First-principles data

| formula | symmetry | theory | B_0 [GPa] |
|---|---|---|---|
| YSc5 | Cm | r²SCAN | 53 |